First-principles data

Calculations on the (100) surface of ZrPd6Au2 [C2/m] (12.6 Å film) with SevenNet-0 (machine-learned potential) yield an E_surf of 1.2 J m-2.
Calculations on Pd7Fe2 [#69] with DFT (PBEsol) yield a density of states N(E) averaged over approximately EF ± 0.4 eV of 0.851 states/eV per atom, a spin polarization near EF of -38.89 % and a maximum local spin moment of 3.255 μ_B.
With HSE06 hybrid DFT, we obtain for a Bi-on-Se substitution (site 2 of 2) in ordered In0.5Al0.5Se [#9] (substituted fraction x = 1/16) (remark: doubtful: it includes the strain energy of another functional's geometry) a substitution energy E_sub of 2.7 eV.
With PET-MAD-S 1.6 (machine-learned potential), we obtain for Hg substituting for Zn (next to 2 Zn) in Sr3Zn3Ga [P-1] (1 in 12) a substitution energy E_sub of -0.6 eV.
Calculations on In2SnTeO8 [Cmmm] with DFT (PBEsol) (remark: without LO-TO splitting) yield a maximum zone-center phonon frequency (no LO-TO splitting) of 729 cm-1.
With r2SCAN meta-GGA, we obtain for the (100) face of RaLi2SiS4 [#121] (6.6 Å thick film) an electron affinity of 2.8 eV.
With DFT (PBEsol), we obtain for ZnRhRuTi [#216] a stiffness matrix element C44 of 103.3 GPa, a Hill-averaged Poisson ratio of 0.327, a longitudinal sound speed in the polycrystalline material of 5.875 km/s, a S-wave velocity of the polycrystalline material of 2.981 km/s and a Debye temperature ΘD from the average sound velocity of 416.4 K.
With r2SCAN meta-GGA, we obtain for a Cl-on-Se substitution in SnCd2S2Se [#156] (substituted fraction x = 1/4) (remark: doubtful) a substitution energy E_sub of -0.2 eV.
With r2SCAN+D3(BJ), we obtain for MoW2NbS8 [#25] a density of states N(E) averaged over approximately EF ± 0.4 eV of 0.271 states/eV per atom.
With optB88-vdW, we obtain for the (110) face of ordered Ta0.5Nb0.5Mo [#123] (6.8 Å thick film) a density of states N(E) averaged over approximately EF ± 0.2 eV of 1.223 states/eV per atom.
With DFT-LDA, we obtain for the (100) face of Ni2Pt [#12] (15.4 Å thick film) (remark: doubtful: it includes the strain energy of another functional's geometry) an E_surf of 3.2 J m-2.
Calculations on a neutral Mo vacancy (next to 12 Al) in Mo2CuAl9 [P312] (36-atom cell) with PBEsol+DMFT yield a largest local d moment surviving at long times in the paramagnet of 0.253 μ_B and a largest instantaneous d-shell magnetic moment of 1.766 μ_B.
With DFT (PBEsol), we obtain for the (0001) face of Ni2Co2Ru3 [#166] (14.3 Å thick film) a magnetization M of 0.3 μ_B/atom.
With HSE06 hybrid DFT, we obtain for AlGaIn4N3As3 [#8] (remark: doubtful: it includes the strain energy of another functional's geometry) a ΔHf of -0.1 eV atom⁻¹.
With r2SCAN meta-GGA, we obtain for Al3Cu3Ir2Co [#42] a mean Ir–neighbor distance (8 nearest neighbors) of 2.561 Å.
Calculations on a neutral vacancy on the Ge sublattice (site 6 of 6) in ordered Sn0.125Ge0.75Si0.125 [#8] (relative to the pure elements, supercell of 32 atoms) with DFT-LDA yield an energy of formation of 2.5 eV.
With sX-LDA, we obtain for the (100) face of ordered InGaS2.5Se0.5 [#5] (18.6 Å thick film) (remark: doubtful: the cells may differ in a second way, such as a distortion that only some of them made, so their differences needn't come from the stated change) an ionisation energy of 6.7 eV.
Calculations on Al3NiCoRh [#156] with r2SCAN meta-GGA yield a computed band gap of 0.0 eV.
With r2SCAN+rVV10, we obtain for Re substituting for Mo in TiMo2TaS8 [P-6m2] (1 in 6) (remark: doubtful) a total spin magnetic moment of the cell of 0.768 μ_B.
With HSE06 hybrid DFT, we obtain for Au2CuPbTe4 [Fmm2] a computed band gap of 0.0 eV.
With r2SCAN meta-GGA, we obtain for S substituting for P in BaIrP [P213] (1 in 8) a substitution energy E_sub of 0.0 eV.
With mBEEF, we obtain for the (010) face of NbTa2P [#63] (9.6 Å thick film) (remark: doubtful: it includes the strain energy of another functional's geometry) an E_surf of 2.6 J m-2.
Calculations on HfNi2Ge2 [#139] with HISS yield a density of states N(E) averaged over approximately EF ± 0.2 eV of 0.314 states/eV per atom.
With DFT (PBEsol), we obtain for Pt2Th [#139] a volume of 20 Å3/atom.
Calculations on α-FeSi2 with PBEsol+DMFT yield a largest local d moment surviving at long times in the paramagnet of 0.170 μ_B and a largest instantaneous d-shell magnetic moment of 1.572 μ_B.
Calculations on a nanosheet of InS [#166] (1 ML) with HSE06+BSE yield a binding energy of the lowest zero-momentum exciton of 0.618 eV.
With HISS, we obtain for Zr2Hf2C3O [#166] a density of states N(E) averaged over approximately EF ± 0.4 eV of 0.237 states/eV per atom.
With r2SCAN meta-GGA, we obtain for a (100)-oriented slab of RhIr2Fe (~8 Å slab cut parallel to {110} of the tetragonal parent structure, with Co occupying the outermost Fe sites) (remark: doubtful) a WF of 5.0 eV.
Calculations on the (100) face of ordered In0.4Al0.6P0.4As0.6 [#44] (8.1 Å thick film) with r2SCAN meta-GGA yield an E_surf of 0.8 J m-2.
Calculations on a P-on-Se substitution (site 1 of 5) in HfSSe [#1] (substituted fraction x = 1/10) with DFT-LDA (remark: doubtful: it includes the strain energy of another functional's geometry) yield a substitution energy E_sub of 1.9 eV.
Calculations on the (001) surface of VOF [P41212] (4.6 Å film) with HSE12 yield a computed band gap of 2.9 eV.
Calculations on the (110) surface of CoCrO4 [Cmcm] (8.9 Å film) with HSE06 hybrid DFT yield a maximum local spin moment of 2.717 μ_B.